harmonic transition-state theory on rev-vdW-DF2 run on reaction cyclo[C(CH2CH3)CHCH(O)CHCHCH]* → PhEt* + O* on Mo(111), PhEt: ethylbenzene (remark: this method missed its lab check on barriers) finished: log10(k_f/s⁻¹) at 200 °C = 10.7, log10(k_f/s⁻¹) at 300 °C = 11.2, log10(k_f/s⁻¹) at 400 °C = 11.5, common logarithm of the rate constant of the back reaction in s⁻¹ per site, at 300 °C and unit coverages = 0.3
harmonic transition-state theory on r2SCAN+rVV10//rev-vdW-DF2 run on surface reaction Zn(C2H5)2F(ads) + RuOF3(ads) → RuO(C2H5)F3(ads) + Zn(C2H5)F(ads) on Ru(0001) (remark: the same calculation in rev-vdW-DF2 missed its lab check on barriers; further bonds break past the saddle) finished: log10 of the forward rate constant in site⁻¹ s⁻¹ at 200 °C and unit coverages = 3.8, log10 of the forward rate constant in site⁻¹ s⁻¹ at 300 °C and unit coverages = 5.3, log10 of the forward rate constant in site⁻¹ s⁻¹ at 400 °C and unit coverages = 6.4, common logarithm of the rate constant of the back reaction in s⁻¹ per site, at 300 °C and unit coverages = 4.2